First-principles data

At the r2SCAN with HSE06 band edges level, N on S's site in BiCdS2Br (C2/m) (site 4i at 0.08 0 0.76) (remark: further charges may be stable) shows a transition level above valence band (0/-1) of 0.33 eV and a transition level below conduction band (0/-1) of 2.25 eV. According to HSE06, Zr on La's site in Sr2LaGaO5 (Fmmm) has a transition level above valence band (+1/-1) of 3.99 eV and a transition level below conduction band (+1/-1) of 1.00 eV. According to DD-RSH-CAM, Cu_Mg in orthorhombic MgCuP (Pnma) has a transition level above valence band (0/-1) of 0.01 eV and a transition level below conduction band (0/-1) of 0.49 eV. At the HSE06 level, a nearest-neighbor H_i–v_Hf pair in monoclinic hafnia (remark: the host may rearrange around v_Hf–H_i(0)) shows a transition level above valence band (0/-1) of 1.73 eV and a transition level below conduction band (0/-1) of 3.95 eV. According to r2SCAN with HSE06 band edges, v_Bi in orthorhombic SrBiO2Br (Cmcm) has a transition level above valence band (+2/+1) of 0.39 eV, a transition level below conduction band (+2/+1) of 3.86 eV, a transition level above valence band (+1/0) of 0.99 eV, a transition level below conduction band (+1/0) of 3.27 eV, a transition level above valence band (-2/-3) of 2.37 eV and a transition level below conduction band (-2/-3) of 1.88 eV. According to DD-RSH-CAM, In on Sr's site in Sr2InTaO6 (P21/c) has a transition level above valence band (+1/-1) of 4.25 eV and a transition level below conduction band (+1/-1) of 2.99 eV. At the HSE06 level, H_i in rhombohedral Zn3GaAlSe6 (R3) shows a transition level above valence band (+1/-1) of 1.71 eV and a transition level below conduction band (+1/-1) of 0.88 eV. According to DD-RSH-CAM, v_Ag in tetragonal AgZn2GaSe4 (I-42m) (remark: further charges may be stable) has a transition level above valence band (+1/-1) of 0.38 eV and a transition level below conduction band (+1/-1) of 2.00 eV.